Within r2SCAN+rVV10, La-substituted polar orthorhombic ZrO2 with La on 6.25% of cation sites and 1.56% of the O sites vacant to compensate it (no applied stress, one quasirandom Zr30La2O63 supercell, lowest-energy route found for polarity inversion of 32 f.u., path unconstrained) (remark: not checked against measurements) is found to have a polarization reversal barrier of 30.6 meV per formula unit.
Within r2SCAN meta-GGA, Sr-substituted polar orthorhombic HfO2 with Sr on 3.12% of cation sites and 1.56% of the O sites vacant to compensate it (Hf31SrO63 SQS (one configuration), (001) film strained biaxially by -3%, collective polarization reversal with role reversal of polar and spacer layers) (remark: not checked against measurements) is found to have a polarization reversal barrier of 91.3 meV per formula unit, a ΔE(reversed − initial), same dopant site occupancy of 31.1 meV per formula unit and a P_s along c (ΔP/2) of 57.1 μC/cm².
Within r2SCAN+rVV10, Mo-substituted orthorhombic Pca2_1 ZrO2 (Mo on 6.25% of cation sites) compensated by vacancies on 3.12% of cation sites (fully relaxed at zero stress, one Zr29Mo2O64 special quasirandom structure, uniform switching path that exchanges the polar and spacer layers) (remark: not checked against measurements; the saddle didn't fully converge; the band's highest image may be no saddle; another path to the same state is lower) is found to have a polarization reversal barrier of 93.2 meV per formula unit.
wurtzite Al0.75Sc0.25N with Si on 6.25% of the cation sites and compensating vacancies on 2.08% of the cation sites (stress-free, one quasi-random Al32Sc12Si3N48 cell, uniform polarization reversal through the layered hexagonal structure) was studied in r2SCAN+rVV10 (remark: not checked against measurements), where its polarization reversal barrier equals 137.8 meV per formula unit, its ΔE(reversed − initial), same dopant site occupancy equals -0.8 meV per formula unit and its P_s along c (ΔP/2) equals 116.7 μC/cm².
Within r2SCAN+rVV10, o-ZrO2 (Pca2₁, polar) ((001) orientation, -2% biaxial strain, uniform P reversal, polar ↔ spacer layer exchange) (remark: not checked against measurements) is found to have a polarization reversal barrier of 46.6 meV per formula unit and a P_s along c (ΔP/2) of 60.7 μC/cm².
Within r2SCAN meta-GGA, wurtzite Al0.75Sc0.25N doped with 8.33% Ga on the cation sites ((0001) film, in-plane biaxial strain -3%, a single quasi-random Al32Sc12Ga4N48 configuration, best (lowest) unconstrained path found for reversing P in 48 f.u.) (remark: not checked against measurements) is found to have a polarization reversal barrier of 81.5 meV per formula unit.
Within r2SCAN meta-GGA, Y–Ga co-doped polar o-phase Hf0.5Zr0.5O2 (Pca2_1) with Y on 3.12% and Ga on 3.12% of cation sites, compensated by vacancies on 1.56% of O sites (fully relaxed, one Hf15Zr15YGaO63 SQS, uniform switching through the tetragonal P4_2/nmc structure) (remark: not checked against measurements) is found to have a polarization reversal barrier of 40.1 meV per formula unit, a ΔE(reversed − initial), same dopant site occupancy of 22.3 meV per formula unit and a P_s along c (ΔP/2) of 45.9 μC/cm².
wurtzite ZnO doped with 8.33% Be on the cation sites (no applied stress, one quasirandom Zn44Be4O48 supercell, lowest-energy route found for polarity inversion of 48 f.u., path unconstrained) was studied in r2SCAN meta-GGA (remark: not checked against measurements), where its polarization reversal barrier equals 57.2 meV per formula unit.
Within GGA-PBEsol, Y–Sc co-doped polar o-phase HfO2 (Pca2_1) with Y on 6.25% and Sc on 6.25% of cation sites, compensated by vacancies on 3.12% of O sites (fully relaxed, one Hf28Y2Sc2O62 SQS, uniform shift-across (SA) switching path through Pbcm, O passing through the cation planes) (remark: not checked against measurements) is found to have a polarization reversal barrier of 165.9 meV per formula unit, a ΔE(reversed − initial), same dopant site occupancy of -1.2 meV per formula unit and a P_s along c (ΔP/2) of 69.4 μC/cm².
Within HSE06 on r2SCAN+rVV10 geometries, wurtzite-type GaN ((0001) film biaxially strained by 0%, P reversal in 48 f.u., lowest path found, path unconstrained) (remark: not checked against measurements) is found to have a polarization reversal barrier of 119.5 meV per formula unit.
Within GGA-PBEsol, Hf0.5Zr0.5O2 in the polar orthorhombic (Pca2₁) phase with anion-site N (6.25%) and compensating vacancies on 3.12% of the O sites (no applied stress, one quasirandom Hf16Zr16O58N4 supercell, lowest-energy route found for polarity inversion of 32 f.u., path unconstrained) (remark: not checked against measurements) is found to have a polarization reversal barrier of 41.9 meV per formula unit.
polar orthorhombic (Pca21) ZrO2 with Al on 6.25% of the cation sites and compensating vacancies on 1.56% of the O sites ((001) film at +2% biaxial strain, one quasi-random Zr30Al2O63 cell, lowest unconstrained path found for polarization reversal in 32 formula units) was studied in GGA-PBEsol (remark: not checked against measurements; the polar phase is strongly distorted), where its polarization reversal barrier equals 48.2 meV per formula unit.
the polar Pca2₁ phase of Hf0.5Zr0.5O2 with 6.25 cat.% La and 6.25 cat.% Ta (no applied stress, one quasirandom Hf14Zr14La2Ta2O64 supercell, lowest-energy route found for polarity inversion of 32 f.u., path unconstrained) was studied in DFT-LDA (remark: not checked against measurements), where its polarization reversal barrier equals 30.6 meV per formula unit.
wurtzite Al0.67Sc0.33N with Ca on 4.17% of the cation sites and Si on 4.17% of the cation sites (stress-free, one quasi-random Al28Sc16Si2Ca2N48 cell, lowest unconstrained path found for polarization reversal in 48 formula units) was studied in HSE06 on r2SCAN+rVV10 geometries (remark: not checked against measurements), where its polarization reversal barrier equals 53.5 meV per formula unit.
Sc-substituted polar orthorhombic Hf0.5Zr0.5O2 with Sc on 6.25% of cation sites and 1.56% of the O sites vacant to compensate it ((001) film with ε_xx = ε_yy = +1% in the film plane, one Hf15Zr15Sc2O63 SQS supercell, homogeneous reversal via space group Pbcm, O atoms traversing the cation planes) was studied in DFT-LDA (remark: not checked against measurements), where its polarization reversal barrier equals 147.5 meV per formula unit, its ΔE(reversed − initial), same dopant site occupancy equals 2.2 meV per formula unit and its P_s along c (ΔP/2) equals 66.8 μC/cm².
Ca-substituted polar orthorhombic Hf0.5Zr0.5O2 with Ca on 3.12% of cation sites and 1.56% of the O sites vacant to compensate it ((111) film with ε_xx = ε_yy = 0% in the film plane, one Zr16Hf15CaO63 SQS supercell, homogeneous reversal via space group Pbcm, O atoms traversing the cation planes) was studied in GGA-PBEsol (remark: not checked against measurements), where its polarization reversal barrier equals 152.7 meV per formula unit, its ΔE(reversed − initial), same dopant site occupancy equals 0.7 meV per formula unit and its P_s along c (ΔP/2) equals 65.7 μC/cm².